Computed values

formula  system  theory  remark  result
the reaction Mo(C6H6)* → Mo* + C6H6* on Si-terminated Mo5Si3(110)  -  rev-vdW-DF2  this method puts whole depositions too far uphill  reaction energy (each species adsorbed separately) 2.45 eV
Si(110) with a single fluorine atom chemisorbed on each first-layer silicon atom  etch step (*Si)(*SiF)2SiF + F2(g) → (*SiF)2SiF2 + *SiF (F2 breaking the Si-Si back bond), 1.25 nm² surface cell  RPBE//r²SCAN+rVV10  not checked against measurements  reaction energy (from the separated reactants to the product) -6.44 eV
amorphous LaAlO3  reaction Al-O + NH3 → Al-NH2 + H-O of one molecule with one Al-O bond, at one 1.79 Å bond picked as typical, with the attacked Al bonded to 4 O, and the leaving O to 2 Al and 1 La at angles of 93° and 126° to the bond  r²SCAN+rVV10  this method missed its lab check on reaction energies; a learned potential made the glass; other bonds change too; the search is unsure in glasses with a metal; the attacked bond doesn't fully break; includes a lasting rearrangement of the glass  reaction energy (from the free gas and the empty glass, negative if favourable) 1.14 eV
dissociation of adsorbed TiCl<sub>2</sub> into adsorbed TiCl and Cl on the Si/Ti-terminated Ti<sub>5</sub>Si<sub>3</sub>(0001) surface  -  r²SCAN+rVV10//rev-vdW-DF2  this method puts whole depositions too far uphill; run without spin, with rev-vdW-DF2's change with spin added; the program warned about an electronic state  reaction energy (each species adsorbed separately) -0.51 eV
the reaction H2* → 2 H* on Ru(10-15) precovered with 1.8 dmbd per nm²  1.69 nm² cell, dmbd: 2,3-dimethylbutadiene  optB88-vdW//rev-vdW-DF2  not checked against measurements; an adsorbed state may be short-lived; it may split as it lands  reaction energy (each species adsorbed separately) -0.71 eV
reaction Hf(CpH)(NH2)Cl2* → Hf(CpH)Cl2* + NH2* on Hf/N-terminated HfN(100)  -  RPBE//rev-vdW-DF2  this method puts whole depositions too far uphill  reaction energy (each species adsorbed separately) 0.47 eV
the reaction cyclo[CH(O)CHCHCH2CHCH]* + O* → cyclo[CH(O)CHCHCHCHCH]* + OH* on Rh(100)  -  r²SCAN+rVV10//rev-vdW-DF2  not checked against measurements  reaction energy (each species adsorbed separately) -0.48 eV
reaction Cu(hfac)(cod)* + H* → Cu(cod)* + Hhfac* on Al/Cu-terminated η2-CuAl(001) (axes b < c < a)  Hhfac: hexafluoroacetylacetone (enol), cod: 1,5-cyclooctadiene, hfac: hexafluoroacetylacetonate  RPBE//rev-vdW-DF2  this method puts whole depositions too far uphill; an adsorbed state has a lower form, perhaps behind a barrier  reaction energy (each species adsorbed separately) -0.17 eV
elementary step SiH<sub>3</sub>CH<sub>3</sub>* → SiH<sub>2</sub>CH<sub>3</sub>* + H* on NiSi(111) (Ni/Si termination, Cl precoverage 6.9 nm⁻²)  surface cell area 1.16 nm²  rev-vdW-DF2  not checked against measurements; the layer rearranges into a higher form than its reference, and a lower one may exist  reaction energy (each species adsorbed separately) -0.19 eV
reaction Si3H8* → SiH3SiH2* + SiH3* on Si-terminated PtSi(011) (axes b < a < c) precovered with 3.8 CH3 per nm²  surface cell area 1.58 nm²  RPBE//rev-vdW-DF2  not checked against measurements  reaction energy (each species adsorbed separately) -1.22 eV
amorphous carbon-doped silicon oxide (SiCOH) with a methyl/Si molar ratio of one third (represented by Si<sub>30</sub>C<sub>10</sub>O<sub>55</sub>H<sub>30</sub>)  reaction Si-CH3 + H2S → Si-SH + CH4 of one molecule with one Si-CH3 bond, minimum encountered when sampling such bonds  r²SCAN on r²SCAN+rVV10 geometries  the same calculation in r2SCAN+rVV10 missed its lab check on reaction energies; the glass is a bond-switching model  reaction energy (from the free gas and the empty glass, with the by-product removed to the gas, negative if favourable) -0.64 eV
dissociation of adsorbed Si<sub>2</sub>H<sub>6</sub> into adsorbed SiH<sub>3</sub>SiH<sub>2</sub> and H on I-precovered Mo(321) (6.3 I atoms per nm²)  surface cell area 1.11 nm²  RPBE//rev-vdW-DF2  not checked against measurements; the layer rearranges into a higher form than its reference, and a lower one may exist; an adsorbate has partly split; an adsorbed state may be short-lived; it may split as it lands  reaction energy (each species adsorbed separately) -0.80 eV
(101) face of α-cristobalite (SiO<sub>2</sub>) bearing 4.9 single silanols (≡Si–OH) per square nanometre  reaction In-O-H* + SiCl4 → In-O-SiCl3* + HCl (next cycle's ligand exchange; following O-H* + InMe3 → O-InMe2* + CH4 and then O-InMe2* + H2O → O-InMe(OH)* + CH4 and then O-InMe(OH)* + H2O → O-In(OH)2* + CH4; the grafted In is bonded to one O and one OH of the surface), 1.63 nm² supercell  HSE06-D3(BJ)//r²SCAN+rVV10 with a ωB97M-V cluster correction  not checked against measurements; other bonds change too; the starting surface has a lower form  reaction energy (from the separated reactants to the separated products) -0.59 eV; reaction energy (from the separated reactants to the adsorbed products, before desorption) -1.03 eV; desorption energy of the gaseous product 0.44 eV
surface reaction CHC(O)CHC(O)O_ads → CC(O)CHC(O)O_ads + H_ads on single-crystal Pt(111)  -  RPBE//rev-vdW-DF2  not checked against measurements  reaction energy (each species adsorbed separately) 0.12 eV
Si<sub>0.5</sub>Ge<sub>0.5</sub>(100)-(2×1) with one F per dimer atom  etch step F2(g) → F (on a further Ge) + F (on the site's own Ge), with none of the surface's bonds parted, though Si-Ge is stretched to 2.9 Å (the first reaction of F2 near the Ge-Si dimer bond of (*Ge)2(*SiF)GeF), 1.22 nm² surface cell  HSE06-D3(BJ)//r²SCAN+rVV10  not checked against measurements; a structure isn't fully relaxed; its electronic state is in doubt; one random arrangement of the alloy  reaction energy (from the separated reactants to the product) -3.52 eV
SiBr<sub>3</sub>N(CH<sub>3</sub>)<sub>2</sub>* decomposition to N(CH<sub>3</sub>)<sub>2</sub>* and SiBr<sub>3</sub>* over the Si-terminated (210) facet of HfSi (lattice parameters ordered b < c < a)  -  r²SCAN+rVV10//rev-vdW-DF2  not checked against measurements  reaction energy (each species adsorbed separately) -1.30 eV
fluorine-passivated β-Ga<sub>2</sub>O<sub>3</sub>(010) with 11.6 fluorine atoms per nm²  ligand transfer F* + SiF3Cl → Cl* + SiF4, which hands Cl to a top Ga atom (originally bonded to 3 F and 2 O), 1.37 nm² surface cell  rev-vdW-DF2//r²SCAN+rVV10  not checked against measurements; the ligand ends on another atom; the surface is metastable, as it has a lower form  reaction energy (from the most strongly bound state found to the separated products) 0.34 eV
hydroxylated α-Al<sub>2</sub>O<sub>3</sub> substrate, (0001) face, bridging OH site density 15.3 nm⁻²  reaction O-H* + SiH(NMe2)3 → O-SiH(NMe2)2* + HNMe2 (first ligand exchange), 1.37 nm² surface cell  HSE06-D3(BJ)//r²SCAN+rVV10  not checked against measurements  reaction energy (from the separated reactants to the separated products, at the best site found) -1.16 eV
decomposition of adsorbed Al(Me-amd)(C<sub>2</sub>H<sub>5</sub>) to adsorbed Al(Me-amd) and C<sub>2</sub>H<sub>5</sub> fragments on the Al/Ru termination of RuAl(110)  Me-amd: N,N'-dimethylacetamidinate  optB88-vdW//rev-vdW-DF2  this method puts whole depositions too far uphill  reaction energy (each species adsorbed separately) 0.07 eV
the reaction Ni(cyclo[C(CHCH3)CHCHCHCH])* → Ni* + cyclo[C(CHCH3)CHCHCHCH]* on Al-terminated Ni2Al3(10-11)  -  optB88-vdW//rev-vdW-DF2  this method puts whole depositions too far uphill  reaction energy (each species adsorbed separately) 0.52 eV
a-GeSe<sub>2</sub>  reaction Se-Se + HCl → Se-Cl + H-Se of one molecule with one Se-Se bond, single bond picked as typical, 2.35 Å, attacked Se with Se/Ge neighbour counts 1/1, leaving Se with Se/Ge counts 1/1, angle 99° to the bond  rev-vdW-DF2 on r²SCAN+rVV10 geometries  the same calculation in r2SCAN+rVV10 missed its lab check on reaction energies; a learned potential made the glass  reaction energy (from the free gas and the empty glass, negative if favourable) 0.57 eV
anatase TiO<sub>2</sub>(001) with a terminal hydroxyl coverage of 4.7 OH/nm²  reaction O-H* + SiH2Cl2 → O-SiH2Cl* + HCl (first ligand exchange), 1.28 nm² surface cell  RPBE//r²SCAN+rVV10  not checked against measurements; other bonds change too  reaction energy (from the separated reactants to the separated products) 0.47 eV
reaction SiH3CH3* → CH3* + SiH3* on Ru/Si-terminated CsCl-type RuSi(110) precovered with 7.2 Cl per nm²  surface cell area 0.97 nm²  RPBE//rev-vdW-DF2  not checked against measurements; the layer rearranges into a higher form than its reference, and a lower one may exist; the surface itself rearranges  reaction energy (each species adsorbed separately) 0.61 eV
reaction Ni(acac)2* → Ni(CH3C(O)CHC(CH2)O)(acac)* + H* on Al-terminated NiAl(100)  acac: acetylacetonate  rev-vdW-DF2  this method puts whole depositions too far uphill  reaction energy (each species adsorbed separately) -0.50 eV
reaction AlH(Cp)* → Al(Cp)* + H* on Al-terminated D023-ZrAl3(110)  -  rev-vdW-DF2  this method puts whole depositions too far uphill  reaction energy (each species adsorbed separately) 0.05 eV
surface site with coordination number 5 on α-AlF<sub>3</sub>(01-12)  ligand transfer F* + Al(C2H5)3 → C2H5* + AlF(C2H5)2, which hands C2H5 to a top Al atom (originally bonded to 5 F), 1.92 nm² surface cell  r²SCAN+rVV10  not checked against measurements; the product has a lower form  reaction energy (from the most strongly bound state found to the separated products) 3.50 eV
the reaction cyclo[CCCCHCHCH]* → CCHCHCHCC* on Si-terminated tetragonal WSi2(112) precovered with 14.5 Si per nm²  1.24 nm² cell  r²SCAN+rVV10//rev-vdW-DF2  not checked against measurements; the surface itself rearranges; the layer rearranges into a lower form than its reference; the layer rearranges into a higher form than its reference, and a lower one may exist; the search may have missed a lower arrangement of the layer  reaction energy (each species adsorbed separately) 1.41 eV
CF<sub>2</sub>C(O)CHC(CF)O* → CC(O)CHC(CF<sub>2</sub>)O* + F* on θ-CuAl<sub>2</sub>(101) (Al/Cu-terminated)  -  RPBE//rev-vdW-DF2  not checked against measurements  reaction energy (each species adsorbed separately) -2.06 eV
HCOOH(ads) → HCOO(ads) + H(ads) on Ir(211) with 1.6 nm⁻² of preadsorbed hexafluoroacetylacetonate  1.82 nm² cell, hfac: hexafluoroacetylacetonate  r²SCAN+rVV10//rev-vdW-DF2  not checked against measurements  reaction energy (each species adsorbed separately) -1.01 eV
4H-SiC(0001) slab whose top-layer Si atoms are each capped with a single H  etch step (*C)3Si• + ClF3(g) → (*C)3SiF + ClF2(g) (the dangling bond taking F from ClF3), 0.98 nm² surface cell  r²SCAN+rVV10  not checked against measurements; a structure isn't fully relaxed; on the hexagonally stacked one of this polytype's two terraces  reaction energy (from the separated reactants to the separated products) -4.56 eV
otherwise H-terminated C(111) diamond surface  reaction SiH3* → SiH2* + H* (decomposition of an adsorbed fragment; the group's H moves to a surface C atom that is two bonds from its site) at two neighbouring top atoms (C-SiH3 and bare C), 0.88 nm² supercell  HSE06-D3(BJ)//r²SCAN+rVV10 with a ωB97M-V cluster correction  not checked against measurements  reaction energy -0.45 eV
amorphous Y2O3  reaction Y-O + HCl → Y-Cl + H-O of one molecule with one Y-O bond, at one 2.32 Å bond picked for a low transition state, with the attacked Y bonded to 6 O, and the leaving O to 3 Y at angles of 96° and 131° to the bond  r²SCAN on r²SCAN+rVV10 geometries  the same calculation in r2SCAN+rVV10 missed its lab check on reaction energies; a learned potential made the glass; other bonds change too; the search is unsure in glasses with a metal; the molecule falls apart with no barrier  reaction energy (from the free gas and the empty glass, negative if favourable) -1.02 eV